Simulation summary

GGA-PBEsol run on WSi2 (I4/mmm), antisite disorder, long-range order parameter 0.76, where 1 is ordered and 0 random finished: typical distance from W to the nearest W = 2.96 Å, typical distance from W to the nearest Si = 2.54 Å, typical distance from Si to the nearest Si = 2.53 Å